Computed values

conversion of adsorbed Cu(acac)2 into adsorbed Cu(acac) plus adsorbed acac on Al-terminated θ-CuAl2(001) covered beforehand with 2.7 C2H5 per nm², 1.83 nm² cell, acac: acetylacetonate by optB88-vdW//rev-vdW-DF2 (remark: the same calculation in rev-vdW-DF2 missed its lab check on clean surfaces' barriers; the surface itself rearranges; it may split as it lands; the saddle has no imaginary mode on a rigid slab; an earlier saddle may be higher) → activation barrier from the adsorbed reactant 0.51 eV
amorphous In-Zn oxide (In:Zn = 2:1), O atom (of a hydroxyl; neighbours In at 2.22 Å (which has 6 O), In at 2.25 Å (6 O), In at 2.37 Å (6 O); H at 0.983 Å; 0.98 Å from the defect) at interstitial H (charge +1; as a hydroxyl; nearest metals In at 2.7 Å, In at 2.8 Å, Zn at 2.8 Å, In at 2.9 Å and In at 3.1 Å), 1 eV broadening, energy scale calibrated to ZnO's measured peak by r2SCAN with a full core hole (remark: not checked against measurements; a learned potential made the glass) → peak cross-section of the O K-edge absorption (1st of 2 peaks) 1.06 Mb, peak cross-section of the O K-edge absorption (2nd of 2 peaks) 1.28 Mb
Ge-H bond oxidation by H2O2 with HF in aqueous solution, GeH2(SiH3)-H cluster model of SiGe, extra explicit H2O: 3, etchant: 1 M and preassociated, oxidation: single-step by r2SCAN-D4/SMD//B3LYP-D4 (remark: this method missed its lab check) → Gibbs energy of the reactant complex relative to the separated reactants (25 °C) 26.6 kJ/mol, Gibbs energy of the transition state relative to the separated reactants (Ge-O forms, H-O forms, Ge-H breaks, O-O breaks and H transfer, 25 °C) 84.4 kJ/mol, Gibbs energy of the product complex relative to the separated reactants (25 °C) -342.4 kJ/mol
atomic O on the Sc-terminated ScSi(010) surface, axes c < a < b, 1.7 O atoms/nm², most stable site by rev-vdW-DF2 (remark: this method missed its lab check on pure metals) → adsorption energy (O taken from gaseous H2O minus H2, negative if exothermic) -1.49 eV
the reaction Ti(CH2)(CH3)Cp2* → Ti(CH3)Cp2* + CH2* on Si/Ti-terminated Ti5Si3(0001) by rev-vdW-DF2 (remark: this method puts whole depositions too far uphill; a bond is so stretched that an adsorbate may be little more than its pieces; the program warned about an electronic state; an adsorbate's ring lies on the surface, and has nearly left its metal) → reaction energy (each species adsorbed separately) -1.80 eV
SiH2F2* scission to SiHF2* + H* on Si-terminated ZrSi2 (021) (axis convention c < a < b) by optB88-vdW//rev-vdW-DF2 (remark: the same calculation in rev-vdW-DF2 missed its lab check; DFT didn't follow the whole path) → activation barrier from the adsorbed reactant 0.25 eV, energy of the transition state relative to the gas-phase reactant -0.11 eV
pristine copper (100) substrate, Cl atom (bonded to 4 Cu of the surface) of reacted Si2Cl6 (split into Cl5Si2 (on Cu) and Cl (on Cu)), at a coverage of 0.99/nm² by r2SCAN on r2SCAN+rVV10 geometries (remark: other products may be lower) → Bader charge of Cl (ground state) -0.57 e, Bader charge of Cl (with the core hole, counting its charge) -0.05 e, adsorbate's gain of Bader electrons with the core hole (which overstates the charge transfer) 0.55
Ga3AlP4 (P-43m), Sr on Al's site, an ordered alloy, with the pure elements as reservoirs by HSE (remark: not checked against measurements) → formation energy with Fermi level in mid gap 2.24 eV, most stable charge with Fermi level in mid gap -1 e, formation energy with Fermi level at valence band top (charge +1) 2.67 eV, formation energy with Fermi level at valence band top (charge 0) 2.72 eV, formation energy with Fermi level at valence band top (charge -1) 3.39 eV
hydroxyl-terminated monoclinic HfO2(-111) with 2.3 terminal and 2.3 bridged OH per nm², band of the antisymmetric C-H stretch of CH3 bonded to C (3 modes per cell) at the reacting site after the step O-H* + GaEt3 → O-GaEt2* + C2H6, cell area 1.3 nm² by GGA-PBEsol (remark: the product may have lower forms) → mean length of the stretching bonds 1.105 Å
H-covered GaAs(110) at a coverage of 11.8 H atoms/nm², starting from the clean surface, reaction H(g) → H(surface), 1.35 nm² surface cell by rev-vdW-DF2//r2SCAN+rVV10 (remark: r2SCAN+rVV10 missed its lab check on metals; a rebuilt layer, which a real surface needn't reach) → mean reaction energy (from zero up to this coverage) -2.39 eV
reaction of HF with WO2(OH)–OWO2OH (model compound for WO3) that cleaves the W–O linkage in aqueous solution, 1 further explicit water, etchant at 1 M, pathway in which the metal is attacked first by the new group by r2SCAN-D4/SMD//B3LYP-D4 (remark: this method missed its lab check; the vibrations don't confirm a saddle; the metal has fewer neighbors than in many solids, so may react far more easily than its film; the metal may hold too few waters; ωB97M-V's barriers on metals are below measured ones; forms with a further bridge, which can be much lower, were left out) → Gibbs energy barrier at 25 °C (largest rise from the reactants or any minimum reached first) 48.5 kJ/mol, log10 of the Eyring rate per bond in s⁻¹ (25 °C, 1 mol/L of etchant) 4.3
Ge4Se3S (P-1), titanium incorporated on the germanium sublattice (Ti_Ge), ordered alloy, Wyckoff position 2i with 1 S and 2 Se neighbors at an average distance of 2.53 Å by HSE (remark: less sure for a partly filled d or f shell; this method missed its lab check) → transition level above valence band (+1/0) 0.62 eV, transition level below conduction band (+1/0) 0.85 eV
a-C:H (36% H) containing one added Ag atom, -1 charge state, Fermi level at the middle of the gap, averaged over supercells using the most stable site in each by PBEsol on r2SCAN geometries (remark: not checked against measurements; the glass is a bond-switching model; the glass settled further in some cells) → solution energy (against bulk Ag) 3.00 eV, solution energy (against a free Ag atom) -0.09 eV
the reaction CHCCHCHC* → CCHCHC* + CH* on Al-terminated Ni2Al3(10-11) by rev-vdW-DF2 (remark: not checked against measurements) → reaction energy (each species adsorbed separately) -0.62 eV
c-BN, defect pair of magnesium incorporated on the boron sublattice and magnesium incorporated on the boron sublattice (Mg_B–Mg_B), defect charge -1, electron spin 1/2, point symmetry close to C_2v by HSE → net spin on all the B atoms -0.02 electrons, net spin on all the Mg atoms 0.03 electrons, net spin on all the N atoms 0.99 electrons
amorphous In-Ga-Zn oxide (In:Ga:Zn = 5:1:6), O atom (bonded to 2 In and 1 Zn; 2.95 Å from the defect) at interstitial H (charge +1; as a hydroxyl; nearest metals Zn at 2.5 Å, Zn at 2.5 Å, Zn at 2.5 Å, Zn at 2.6 Å and Zn at 2.8 Å) by HSE06 on r2SCAN geometries (remark: such values missed their lab check; a learned potential made the glass; includes a lasting rearrangement of the glass; the sign means little, as η is near 1) → quadrupole coupling C_Q of ¹⁷O -4.88 MHz
gaseous SeEt2, name: diethylselenium by G0W0@ωB97X-D3(BJ)//ωB97X-D3(BJ) (remark: not checked against measurements) → binding energy of occupied level 11 (counted from the highest, with levels of like energy grouped) 20.7 eV, binding energy of occupied level 12 (counted from the highest, with levels of like energy grouped) 22.0 eV, binding energy of occupied level 13 (counted from the highest, with levels of like energy grouped) 24.3 eV, binding energy of occupied level 14 (counted from the highest, with levels of like energy grouped) 25.1 eV
4-atom indium cluster supported on clean CoSi2(111) with Si-Co-Si trilayer termination, lowest-energy structure lying parallel to the surface by r2SCAN+rVV10 → shortest In-In distance within the cluster 3.79 Å, shortest distance to a surface Si atom 2.90 Å, net Bader charge on the cluster 1.51 e, net Hirshfeld spin moment on the cluster 0.0 μB, adhesion energy against the free cluster frozen in this shape (positive if bound) 10.79 eV
clean α-Al2O3(0001) slab, C atom (bonded to 3 H and N; one of 8 alike) of intact adsorbed Zr(NMe2)4, at a coverage of 0.73/nm² by PBEsol ΔSCF on r2SCAN+rVV10 geometries (remark: not checked against measurements) → core-level C 1s binding-energy shift (relative to C bonded to 3 H and N in gaseous Zr(NMe2)4, a mean over 8 such atoms) -0.22 eV
amorphous oxide with a metal composition of In:Ga:Zn = 3:1:1, O atom (of a hydroxyl; neighbours In at 2.18 Å (which has 6 O), In at 2.23 Å (5 O), In at 2.32 Å (5 O); H at 0.998 Å; 1.0 Å from the defect) at interstitial H (charge +1; as a hydroxyl; nearest metals In at 2.6 Å, Ga at 2.7 Å, In at 2.7 Å, In at 2.9 Å and In at 3.0 Å) by HSE06 ΔSCF on r2SCAN geometries (remark: a learned potential made the glass; without the cell's charged background, about 0.2 eV higher per unit of positive charge) → core-level O 1s binding-energy shift (relative to its element's mean in the defect-free film) 1.74 eV
OsAl (Pm-3m), palladium incorporated on the osmium sublattice (Pd_Os), chemical potentials bounded by the elemental phases or spontaneous vacancy formation, competing compounds not considered by PBEsol on r2SCAN geometries (remark: not checked against measurements) → solution energy (Os-rich, Pd from bulk Pd) -1.26 eV, solution energy (Al-rich, Pd from bulk Pd) -1.96 eV
CH3CH2I* dissociation to C2H5* + I* on CO/Ir(111) with 7.8 CO species/nm², surface cell area 1.03 nm² by harmonic transition-state theory on rev-vdW-DF2 (remark: this method missed its lab check on clean surfaces' barriers; the barrier may be too high, as the path starts above the reactants' lowest state; the layer rearranges into a higher form than its reference, and a lower one may exist; any barrier to entering the layer is left out; further bonds break past the saddle) → log10 of the reaction probability per collision from the gas (300 °C, if the layer doesn't block it) -3.6
gaseous MgCp2(NH3), name: amminebis(cyclopentadienyl)magnesium by r2SCAN-D4//ωB97X-D3(BJ) (remark: not checked against measurements) → vertical ionization energy 7.03 eV, adiabatic ionization energy 6.88 eV
NH2/NH-terminated β-Si3N4(0001) with 6.0 NH2 nm⁻² and 6.0 NH nm⁻², C atom (in a molecule with no bond to the surface; bonded to O and 3 C; C-O 1.43 Å, C-C 1.52 to 1.53 Å; one of 3 alike) of intact adsorbed Hf(OtBu)4, at a coverage of 0.67/nm² by r2SCAN+rVV10 → height above the adsorbate-free surface's top heavy atom 3.3 Å